## RbNaMo3O10 (space group Pnma)
DFT (r2SCAN) results
C11: 32.5 GPa
C12: 20.3 GPa
C13: 26.3 GPa
C22: 165 GPa
C23: 29.4 GPa
C33: 64.4 GPa

## strontium hydroxide (space group #62)
DFT (r2SCAN) results
C11: 83.1 GPa
C12: 17.0 GPa
C13: 16.0 GPa
C22: 85.3 GPa
C23: 31.2 GPa
C33: 95.8 GPa

## Pd2Pt4Bi (space group #12)
DFT (r2SCAN) results
C11: 283 GPa
C12: 183 GPa
C13: 146 GPa
C22: 233 GPa
C23: 166 GPa
C33: 212 GPa

## Sr2ZnAl (space group #38)
DFT (r2SCAN) results
C44: 18.3 GPa
C55: 10.0 GPa
C66: 17.8 GPa

## La2IrPt3Si4 (space group P-4m2)
DFT (r2SCAN) results
C11: 243 GPa
C12: 80.8 GPa
C13: 132 GPa
C33: 229 GPa
C44: 92.0 GPa
C66: 21.8 GPa

## PtSn5Se4 (space group #139)
r2SCAN+rVV10 results
C11: 96.5 GPa
C12: 69.3 GPa
C13: 29.4 GPa
C33: 111 GPa
C44: 14.3 GPa
C66: 61.7 GPa

## C18H15Cl6NO5 (space group #1)
r2SCAN+rVV10 results
C24: 0.5 GPa
C25: 0.6 GPa
C26: -1.6 GPa
C34: -2.7 GPa
C35: -4.6 GPa
C36: 2.3 GPa

## Au2CuGe (space group P4/mmm)
DFT (r2SCAN) results
C11: 132 GPa
C12: 117 GPa
C13: 119 GPa
C33: 174 GPa
C44: 34.6 GPa
C66: 34.4 GPa

## Sn4SbP2 (space group #166)
r2SCAN+rVV10 results
C11: 103 GPa
C12: 38.1 GPa
C13: 34.7 GPa
C33: 86.3 GPa
C44: 41.0 GPa
C14: 9.3 GPa

## Mn4Sb3As (space group P-6m2)
DFT (r2SCAN) results
C11: 102 GPa
C12: 48.7 GPa
C13: 33.1 GPa
C33: 69.5 GPa
C44: 44.7 GPa

## Ta3Fe8Pt (space group #160)
DFT (r2SCAN) results
C11: 354 GPa
C12: 128 GPa
C13: 115 GPa
C33: 362 GPa
C44: 93.1 GPa
C14: -23.0 GPa

## Fr2RbInF6 (space group Fm-3m)
DFT (r2SCAN) results
C11: 71.3 GPa
C12: 16.5 GPa
C44: 9.7 GPa

## Ag2CdSnSe4 (space group I-42m)
r2SCAN+rVV10 results
C11: 60.4 GPa
C12: 48.9 GPa
C13: 48.0 GPa
C33: 65.2 GPa
C44: 14.5 GPa
C66: 19.4 GPa

## BaNi8P4 (space group I4/m)
DFT (r2SCAN) results
C16: 14.9 GPa

## NbPd4Pt (space group #65)
DFT (r2SCAN) results
C11: 287 GPa
C12: 168 GPa
C13: 171 GPa
C22: 276 GPa
C23: 162 GPa
C33: 290 GPa

## Zn2MnTeO6 (space group #15)
r2SCAN+U results
C44: 65.6 GPa
C55: 43.6 GPa
C66: 29.8 GPa
C15: -4.6 GPa
C25: 12.8 GPa
C35: -18.3 GPa

## Zn4P6N12Te (space group I-43m)
DFT (r2SCAN) results
C11: 254 GPa
C12: 124 GPa
C44: 101 GPa

## Ca2PtAu3Al4 (space group #115)
DFT (r2SCAN) results
C11: 127 GPa
C12: 52.8 GPa
C13: 89.1 GPa
C33: 126 GPa
C44: 32.0 GPa
C66: 20.9 GPa

## Sr5Cr2N6 (space group #15)
DFT (r2SCAN) results
C44: 47.1 GPa
C55: 45.2 GPa
C66: 40.2 GPa
C15: -2.9 GPa
C25: -4.5 GPa
C35: -15.5 GPa

## Ca4NF5 (space group #71)
DFT (r2SCAN) results
C44: 24.1 GPa
C55: 49.3 GPa
C66: 45.1 GPa

## Cu2GaAlTe4 (space group #82)
r2SCAN+rVV10 results
C16: -0.1 GPa

## TiMo2NiP4 (space group #164)
DFT (r2SCAN) results
C11: 285 GPa
C12: 113 GPa
C13: 140 GPa
C33: 368 GPa
C44: 164 GPa
C14: 0.7 GPa

## Nd3Ru4Ge13 (space group #223)
DFT (r2SCAN) results
C11: 195 GPa
C12: 77.3 GPa
C44: 58.7 GPa

## Hf2Mn5B4 (space group #69)
DFT (r2SCAN) results
C11: 376 GPa
C12: 113 GPa
C13: 40.8 GPa
C22: 300 GPa
C23: 151 GPa
C33: 301 GPa